{"compound": "rocksalt MgO with 4 Mg replaced by Be in a supercell of 16 formula units", "system": "one quasi-random supercell, film orientation: (111), biaxial strain: +2%, space group: P1, pseudocubic axes: a ≤ b ≤ c", "method": "PBEsol on r2SCAN+rVV10 geometries", "remark": "not checked against measurements; for one orientation of the dopants", "mean Born effective charge Z*_aa of Be [e]": 1.82, "site-averaged b-axis Born effective charge of beryllium [e]": 1.84, "site-averaged BEC of Be along c [e]": 1.78, "mean Born effective charge Z*_aa of Mg [e]": 1.99, "site-averaged b-axis Born effective charge of magnesium [e]": 1.99, "site-averaged BEC of Mg along c [e]": 1.99}